DFT results

formula	symmetry	lab value	functional	calculated band gap [eV]
ilmenite-type MgO3Sn	R-3, rhombohedral	MgO3Sn (phase not stated): optical gap 3.38 eV (film, direct allowed, spray-deposited from 1:1 Mg:Sn solution, annealed at 500 C, Tauc plot)	r2SCAN	3.54
CaCu2O4	Fmmm	-	HSE06	2.15
cubic Al8Co4Sc3	Fm-3m, cubic	-	r2SCAN	0.00
cubic BeCa15O16	F-43m, cubic	-	r2SCAN0	6.67
MnAlSi62	R3m	-	r2SCAN	0.30
tetragonal NaPd6Sc	P4/mmm, tetragonal	-	r2SCAN	0.00
monoclinic CdS	C2/m, monoclinic	CdS (wurtzite, P63mc): band gap 2.5 eV (bulk)	r2SCAN+rVV10	1.65
orthorhombic GeSeTe	I2_12_12_1, orthorhombic	-	HSE06	1.30
LaWO4I	Pc	-	r2SCAN+U	1.64
trigonal AgO6SbTe	P-31c, trigonal	-	HSE06	1.90
Ca2Pt(OH)2S2	C2/m	-	HSE06	1.70
TiV19O20	P-1	-	r2SCAN+U	1.88